Computed values

formula, system, method, remark, enthalpy at 298 K relative to the separated reactants [kJ/mol]
reactant complex of the gas-phase reaction Al(CH3CH(CH3)O)(CH3)2 + Si(O)(OSiH3)2 → Al(OSi(OSiH3)2(OCH(CH3)2))(CH3)2, "singlet; second reactant: a molecular model of a silanone, which is an Si=O; surface modeled: silica", PW6B95-D3(BJ)//ωB97X-D3(BJ), not checked against measurements, -237.2
C6H5NH2···Si(OH)(OSiH3)3 reactant complex on the gas-phase pathway to H2O + Si(OSiH3)3(NHC6H5), singlet; second reactant: a molecular model of a lone silanol; surface modeled: silica, r2SCAN-D4//ωB97X-D3(BJ), not checked against measurements, -28.2
the reactant complex of the gas-phase reaction Zr(N(CH3)2)4 + HOSiH2OSiH2OH → Zr(OSiH2OSiH2OH)(N(CH3)2)3 + HN(CH3)2, singlet; second reactant: a molecular model of a pair of neighbouring silanols; surface modeled: silica, PW6B95-D3(BJ)//ωB97X-D3(BJ), not checked against measurements, -89.6
reactant complex of the gas-phase oxidative addition Ru(chd)(CO)2 + H2O → RuH(chd)(OH)(CO)2, "singlet; chd: 1,3-cyclohexadiene", r2SCAN-D4//ωB97X-D3(BJ), not checked against measurements, -54.0
ligand-transfer intermediate in the gas-phase reaction MoOCl4 + AlH3 → MoH(O)Cl3 + AlH2Cl, "singlet state, old and new bonds both present", r2SCAN-D4//ωB97X-D3(BJ) (ωB97X-V for some structures), not checked against measurements, -92.6
the reactant complex of the gas-phase addition MoOCl3 + NH3 → Mo(NH2)(OH)Cl3, doublet, PW6B95-D3(BJ)//ωB97X-D3(BJ), not checked against measurements, -120.5
ligand-transfer intermediate in the gas-phase reaction MoF5 + Al(CH3)3 → Mo(CH3)F4 + Al(CH3)2F, "doublet, with both the old and the new bonds, off the path", PBE0-D3(BJ)//ωB97X-D3(BJ), not checked against measurements, -135.7
"product complex (PC) for WOF4 + HI → WOF3I + HF (protolysis, gas phase)", in the singlet electronic state, PW6B95-D3(BJ)//ωB97X-D3(BJ), not checked against measurements, 2.0
the reactant complex of the gas-phase ligand exchange Zn(C2H5)2 + AlI3 → Zn(C2H5)I + Al(C2H5)I2, singlet, ωB97M-V//ωB97X-D3(BJ), not checked against measurements, -38.2
the product complex of the gas-phase reaction NH3 + Si(OCH3)(OSiH3)3 → CH3OH + Si(NH2)(OSiH3)3, singlet; second reactant: a molecular model of a methoxy group; surface modeled: silica, ωB97M-V//ωB97X-D3(BJ), not checked against measurements, 16.4
product complex of the gas-phase ligand exchange Rh(acac)(cod) + Al(CH3)3 → Rh(CH3)(cod) + Al(acac)(CH3)2, "singlet; acac: acetylacetonate, cod: 1,5-cyclooctadiene", r2SCAN-D4//ωB97X-D3(BJ), not checked against measurements, -160.4
precursor complex in the gas-phase ligand metathesis of WOCl4 with AlH(CH3)2 giving WH(O)Cl3 and Al(CH3)2Cl, in the singlet electronic state, PW6B95-D3(BJ)//ωB97X-D3(BJ), not checked against measurements, -107.6